Computed values

Crystal; Space group; Case; Method; Remark; Result
amorphous InGaZnO4; -; O atom (bonded to 1 In and 3 Zn at 1.90 to 2.26 Å), defect-free, quenched sample 3; LAK on r2SCAN geometries; "such values missed their lab check; a learned potential made the glass"; ¹⁷O quadrupole coupling C_Q (eQV_zz/h) 2.38 MHz
C; Fd-3m; slip by 1/6[11-2] on (111), in the glide set, under 3% compressive strain along the plane's normal, counting the work against that constant stress; r2SCAN meta-GGA; not checked against measurements; "unstable stacking-fault energy, relaxed only along the normal 6238 mJ/m²; normalized displacement at the GSFE curve maximum, with atoms relaxed only normal to the fault plane 0.5; theoretical shear strength from the maximum slope of the γ-surface slip path, with relaxation only perpendicular to the slip plane 145.92 GPa; γ-surface energy at the full slip vector, atoms relaxed only perpendicular to the slip plane 548 mJ/m²"
β-Si3N4(0001) surface terminated with 6.0 NH2 and 6.0 NH per nm²; -; "band of the antisymmetric N-H stretch of NH2 bonded to Si (one mode per cell) at the reacting site before the step N-MoF5* + N2H4 → N-MoF4(NHNH2)* + HF (earlier: MoF6 binds at N-H and loses F as HF; one surface proton had also moved), 1.5 nm² cell"; DFT (PBEsol); such values missed their lab check in r2SCAN+rVV10; vibrational frequency in the harmonic approximation 3504 cm^-1
4-layer stack of BN in Ab Ba Ab Ba stacking; -; sites lettered from the bottom, anions in capitals; r2SCAN+rVV10; not checked against measurements; "binding energy per interface between layers 21.08 meV/Å²; potential step (top vacuum minus bottom vacuum) 0.0 mV; out-of-plane 2D polarization (positive upward) 0.000 pC/m"
Si(100)-(2×1), with one NH2 and one H on each dimer, and every NH2 on the same side of the row; -; recoil ejection of NH2 from the surface, kick along the outward normal to the group NH2 as a whole, which has 1 N-Si bond to the surface and whose N lies 0.61 Å below the highest atom, 1.18 nm² cell at 0 K, one trajectory after a recoil of 4.814 eV; r2SCAN molecular dynamics; -; "maximum magnitude of the restoring force acting on the outgoing NH2 3.51 eV/Å; NH2 rise at max. force 0.530 Å; polar ejection angle θ of NH2 at the moment of escape 22 degrees; parallel kinetic energy E∥ of NH2 on clearing the surface 0.07 eV; KE_rot + KE_vib of NH2 as it clears the surface 0.06 eV; slab kinetic energy as NH2 clears the surface 0.25 eV"
formation of the NH2⁻ fragment ion from gas-phase RuCl3(NH2)⁻ by neutral loss of RuCl3; -; -; ωB97M-V//ωB97X-D3(BJ); "not checked against measurements; a ground state's spin is unsure"; E_diss at 0 K 5.22 eV
the aqueous cleavage of the Si-O bond of Si(OPO(OH)2)(OSiH3)2-OSiH3 (a cluster model of SiO2) by H3PO4; -; 3 further explicit waters, etchant at 1 mol/L, an alternative to the lowest path found, associative path; ωB97M-V/C-PCM//B3LYP-D4; this method missed its lab check; activation free energy at 25 °C (largest rise from the reactants or any earlier minimum) 45.4 kJ/mol
rhombohedral Ni3C; -; r2SCAN structure; r2SCAN + Boltzmann transport with a constant mean free path; "this method missed its lab check; the bands' parts of the mean Hall coefficient nearly cancel, so unequal scattering could change even its sign"; "effective carrier density derived from the magnitude of the averaged Hall coefficient at 295 K 19.5 ×10²² cm⁻³; ratio of Hall mobility to mean free path (in nm) at 295 K 0.300 cm²/Vs"
HfN; Fm-3m; Al migration by the vacancy mechanism, on Hf's site, paired with a vacancy of Hf; PBEsol on r2SCAN geometries; "not checked against measurements; activation energies built on it missed their lab check"; "barrier to long-range 3D migration 4.47 eV; energy of the highest solute–vacancy exchange transition state above the lowest-energy solute–vacancy pair 2.09 eV"
amorphous Ga-Zn-O with Ga:Zn = 1:2; -; "O atom (bonded to 3 Zn; 3.23 Å from the defect) at an O vacancy (charge 0; the missing O was bonded to 1 Ga and 2 Zn; nearest metals Ga at 1.5 Å, Zn at 1.6 Å, Zn at 2.0 Å, Ga at 3.1 Å and Zn at 3.6 Å)"; r2SCAN meta-GGA; "such values missed their lab check; a learned potential made the glass"; "¹⁷O quadrupole coupling C_Q (eQV_zz/h) 3.65 MHz; asymmetry parameter of the nuclear quadrupole interaction 0.25"
(2×2)-O/Ru(0001) (0.25 ML, hcp hollow); -; "B atom (in B2H5; bonded to 3 H and B, and to 2 Ru of the surface; one of 2 alike) of reacted B2H6 (split into B2H5 (on Ru) and H (on Ru)), coverage 0.99 per nm²"; RPBE ΔSCF on r2SCAN+rVV10 geometries; "not checked against measurements; other products may be lower"; ΔBE(B 1s) vs. B bonded to 4 H and B in B2H6(g) after adding Φ of the adsorbate-free surface -3.00 eV
hydroxylated monoclinic ZrO2(-111), with 4.5 bridging OH per nm²; -; "N atom (in C12H33HfN4; bonded to 2 C and Hf, and to Zr of the surface) of reacted Hf(NEtMe)4 (turned into C12H33HfN4 (with H from the slab, on O and Zr)), coverage 0.75 per nm²"; HSE06 ΔSCF on r2SCAN+rVV10 geometries; "not checked against measurements; other products may be lower"; N 1s binding energy shift vs. N bound to 2 C and Hf in gaseous TEMAH -0.20 eV
ligand dissociation over Si-terminated CoSi2(111) (*Co(CH3N(CH3)CH2CHN(CH3)CH3) → *Co + *CH3N(CH3)CH2CHN(CH3)CH3); -; -; RPBE//rev-vdW-DF2; this method puts whole depositions too far uphill; ΔE_rxn (species adsorbed separately) 0.51 eV
ferroelectric orthorhombic HfO2; -; O_i defect, charge +1, spin 1/2, about C1 symmetry, nucleus: O with 3 Hf at 2.06 to 2.16 Å, 3.38 Å from the atom with the most spin; r2SCAN on HSE06 geometries; "this charge is never the stable one; the electron may be partly the host's own; in a test radical the isotropic part was over 25% off the all-electron value"; "Fermi contact hyperfine coupling a_iso of ¹⁷O -6.14 MHz; uniaxial hyperfine constant b of the oxygen-17 nucleus (A∥ = a + 2b) -5.23 MHz"
SiO2(101) surface (α-cristobalite) bearing 4.9 OH/nm² as single silanols; -; "reaction O-Hf(C5H5)(NMe2)2* + H → O-Hf(C5H5)(NMe2)* + HNMe2 (ligand's removal by a hydrogen atom; following O-H* + HfCp(NMe2)3 → O-Hf(C5H5)(NMe2)2* + HNMe2; the grafted Hf is bonded to one O of the surface), 1.63 nm² cell"; r2SCAN+rVV10; the surface has already gained unpaired spins; "zero-point correction to Ea from the adsorbed state -0.01 eV; ZPE correction to the adsorption energy of the unreacted adsorbed state 0.16 eV"
3C-SiC (F-43m) with In on 3.7% of the C sites (1.8×10²¹ cm⁻³); -; periodic array of neutral dopants, at the undoped r2SCAN lattice, no spin-orbit coupling; LAK on r2SCAN geometries; not checked against measurements; "calculated mean energy of the lowest minority-spin impurity band in the gap (above the valence band edge) 1.58 eV; calculated bottom of the lowest minority-spin impurity band in the gap (above the valence band edge) 1.17 eV; calculated top of the lowest minority-spin impurity band in the gap (above the valence band edge) 2.59 eV; electron filling of the lowest-energy minority-spin impurity band in the bandgap 94 %; share on In of the lowest minority-spin impurity band in the gap 34 %; weight of the lowest minority-spin in-gap impurity band on the atoms neighboring In 30 %"
substrate-free 1L 2H-WTe2 with one Ti adatom; -; -; dielectric-dependent range-separated hybrid r2SCAN; "a charge is only barely stable; such values missed their lab check"; "charge-state transition level (+/2+) referenced to the VBM 0.02 eV; charge-state transition level (+/2+) under the CBM 1.88 eV; (+2/+1) charge transition level relative to the vacuum level -5.18 eV"
amorphous In-Zn-O with In:Zn = 1:1; -; "Zn atom (neighbours O at 1.95, 1.96, 2.00 and 2.12 Å; nearest metal Zn at 2.82 Å), defect-free, quenched sample 1"; r2SCAN meta-GGA; "not checked against measurements; a learned potential made the glass"; Zn 1s binding energy shift in the initial-state approximation, relative to the Zn mean in the pristine film 0.22 eV
gaseous SiO(OH)⁻; -; singlet, anion of: hydroxooxosilicon; ωB97X-D3(BJ); -; ZPE 0.453 eV
TiNF3* → TiNF2* + F* on N/Ti-terminated TiN(100); -; -; harmonic transition-state theory on RPBE//rev-vdW-DF2; -; "log10 of the forward rate coefficient in s⁻¹ at 200 °C -0.9; log10 of the forward rate coefficient in s⁻¹ at 300 °C 1.5; log10 of the forward rate coefficient in s⁻¹ at 400 °C 3.3; log10 of the reverse rate constant in s⁻¹ at 300 °C, per site at unit coverages 4.4"
Ti substituting for Ru at the Σ3 (112)[1-10] symmetric tilt grain boundary in CsCl-type RuAl; -; 4.59 solute atoms per nm²; LAK + Landauer transport; "the same calculation in r2SCAN missed its lab check on pure metals' clean boundaries; the solute changed the boundary's structure; may not be converged"; "additional specific resistance due to the solute 1.04 fΩ m²; area-specific resistance 1.74 fΩ m²; ⟨R⟩, average electron reflection probability 70.3 %; Landauer conductance per unit area 0.4049 ×10¹⁵ S/m²"
reaction 1/2 IrSi(s) + Ir(C2H4)2Cp(g) → 1/2 Ir3Si(s) + 23/4 C(s) + 13/4 CH4(g); -; -; RPBE//rev-vdW-DF2; this method missed its lab check, putting depositions too far uphill; "ΔEel for the reaction -4.39 eV; Gibbs reaction energy at 200 °C, all gases at 1 bar each -5.69 eV; Gibbs reaction energy at 300 °C, all gases at 1 bar each -5.94 eV; Gibbs reaction energy at 400 °C, all gases at 1 bar each -6.17 eV"
gaseous ZrCl(OMe)3⁻; -; doublet, anion of: chlorotrimethoxozirconium; ωB97X-D3(BJ); the ion is at best metastable; ZPE 3.376 eV
Si-doped tetragonal Hf0.5Zr0.5O2 (P42/nmc) with 18.8% of the cation sites substituted; -; stress-free, one quasi-random Hf13Zr13Si6O64 cell; r2SCAN+rVV10; "this method missed its lab check; the tetragonal cell is distorted, and is tetragonal only on average; the cell is held, and may deform if free"; "tr(ε^S)/3 (static, relative) 24.8; ε_min^S (static, smallest principal value) 19.1; middle eigenvalue of the static dielectric tensor at fixed strain 22.6; largest principal static εr at constant strain 32.9"
gas-phase dissociative ionization e⁻ + HfCp(OMe)3 → HfCp(OMe)2 + OCH3⁺ (rearranged) + 2 e⁻; -; -; B2GP-PLYP-D3(BJ)//ωB97X-D3(BJ); not checked against measurements; reaction threshold energy from thermochemistry at 0 K 12.11 eV
step in which adsorbed CH3OH and adsorbed O react to give adsorbed CH3O and adsorbed OH on Mo(321); -; -; r2SCAN+rVV10//rev-vdW-DF2; not checked against measurements; ΔE_rxn (species adsorbed separately) -1.02 eV
reaction MoH2Cp2* → MoHCp2* + H* on Si-terminated Mo3Si(110); -; -; optB88-vdW//rev-vdW-DF2; this method puts whole depositions too far uphill; ΔE_rxn (species adsorbed separately) -0.03 eV
clean W(110); -; "reaction Mo(C6H6)2 → C12H11Mo* + H* (by C-H scission) at a full inhibitor layer of acetylacetone (enol) (bound by Hacac → C5H7O2* + ½ H2; 2.7 per nm²), 1.48 nm² cell"; rev-vdW-DF2//r2SCAN+rVV10; "not checked against measurements; a structure isn't fully relaxed; the top may be a constrained point on the way into the layer"; "saddle-point energy relative to the isolated reactants 2.82 eV; ΔE‡ shift of the TS level by the inhibitor (inhibited − uninhibited, best site on each) 6.02 eV"
SiCl4 on GaN(0001) where each top Ga atom carries either NH2 (three in four) or NH3 (one in four); -; coverage 0.95 per nm², intact; RPBE-D3//r2SCAN+rVV10; "not checked against measurements; the slab has an unscreened polarization field; at best metastable, as a reacted form is lower in r2SCAN+rVV10"; E_slab+ads − E_slab − E_ads,free -0.37 eV
Mo2N; I41/amd; Ru on N's site; r2SCAN meta-GGA; "not checked against measurements; the host's order may not be its lowest; the perfect host can distort, which makes this less sure"; Ru impurity formation energy, referenced to bulk Ru and N2 6.13 eV
rock salt Al0.67Sc0.33N with Mg on 2.08% of the cation sites and Hf on 2.08% of the cation sites; -; stress-free, one quasi-random Al30Sc16HfMgN48 cell; HSE06 on r2SCAN+rVV10 geometries; this method missed its lab check; calculated bandgap energy (counting any defect levels) 2.44 eV
entrance-channel complex of the gas-phase MoCl4 + SiH2Cl2 → MoHCl3 + SiHCl3 exchange reaction; -; triplet; r2SCAN-D4//ωB97X-D3(BJ); not checked against measurements; H − H(separated reactants) at 298 K -10.7 kJ/mol